First-principles data

formula & space group & theory & distance to the next valence band [eV] \\
\hline
CsH & Cmcm & r²SCAN+rVV10 & 0.00 \\